DFT results

Fe$_2$Si (diiron silicide) [P$\bar{3}$m1], point defect Mo$_{\mathrm{Fe}}$ (next to 2 Fe and 6 Si), on 1 of 24 sublattice sites; r2SCAN meta-GGA; highest spin moment of any atom 2.765 Bohr magnetons
MnB$_2$GeO$_6$ [R$\bar{3}$]; PBEsol+U; highest spin moment of any atom 4.664 Bohr magnetons
CsYMnBr6 [P312], (11-20) surface, 3.5 Å film; DFT-LDA; highest spin moment of any atom 4.254 Bohr magnetons
H$_2$NiC$_2$N$_4$ [Pnnm]; TPSS; highest spin moment of any atom 1.533 Bohr magnetons
Na5PuO6 [C2/m]; r2SCAN meta-GGA; highest spin moment of any atom 1.451 Bohr magnetons
EuZnSbF, thin (100)-oriented layer, roughly 8 Å in thickness, outermost Sb sites occupied by As; r2SCAN meta-GGA; highest spin moment of any atom 6.589 Bohr magnetons
SrH$_2$PbO$_2$Br$_2$ [Cm], point defect N$_{\mathrm{O}}$ (2-fold site), on 1 of 16 sublattice sites; r2SCAN+rVV10 (remark: doubtful: the result may have an error that comes from the set-up or the analysis); highest spin moment of any atom 0.264 Bohr magnetons
orthorhombic MnCoGe(0 1 0) surface, thickness t = 5.6 Å; HSE06 hybrid DFT; highest spin moment of any atom 4.179 Bohr magnetons
Sr$_2$CoTcO$_6$(1 0 0) surface [I4/m], thickness t = 5.5 Å; HSE06 hybrid DFT (remark: not the ground state); highest spin moment of any atom 2.506 Bohr magnetons
orthorhombic CuGeO3 [Pmma]; r2SCAN meta-GGA (remark: not the ground state); highest spin moment of any atom 0.712 Bohr magnetons
CuAuF5 [C2/c]; r2SCAN+rVV10; highest spin moment of any atom 0.772 Bohr magnetons
WFePd$_6$ [P4/mmm]; HSE06 hybrid DFT; highest spin moment of any atom 3.722 Bohr magnetons
LiFePb$_2$O$_6$, thin (010)-oriented layer, roughly 8 angstroms thick, using the ordered phase's crystallographic axes, outermost lead atoms replaced by zirconium; HSE06 hybrid DFT (remark: doubtful: the run may have ended in a false, metastable or unconverged electronic or spin state); highest spin moment of any atom 3.479 Bohr magnetons
CoVO$_4$(1 1 0) surface [Cmcm], thickness t = 13.5 Å; MS-PBEl; highest spin moment of any atom 0.845 Bohr magnetons
rhombohedral perovskite lanthanum aluminate, point defect Ta$_{\mathrm{Al}}$, on 1 of 8 sublattice sites; CAM-B3LYP (remark: doubtful: differences from other cells or methods may come from unequal k-meshes, smearings or other settings); highest spin moment of any atom 1.234 Bohr magnetons
SnGeSi$_4$N$_8$ [I$\bar{4}$], neutral point defect V$_{\mathrm{Sn}}$, supercell size: 56 atoms; HSE06 hybrid DFT (remark: doubtful: two programs disagree under PBEsol); highest spin moment of any atom 0.588 Bohr magnetons